formula & system & method & remark & quadrupole coupling C_Q of ¹⁷O [MHz] & field-gradient asymmetry η \\
\hline
melt-quenched amorphous InGaZnO₄ (quench rate 3 K/ps) & O atom (bonded to 2 Ga and 1 Zn; 2.63 Å from the defect) at interstitial H (charge -1; as H on metal; nearest metals Zn at 1.8 Å, In at 2.0 Å, Zn at 2.1 Å, Ga at 3.1 Å and Ga at 3.4 Å) & DFT (r2SCAN) & such values missed their lab check; a learned potential made the glass; usually not the lowest form at this charge; includes a lasting rearrangement of the glass & 5.28 & 0.62 \\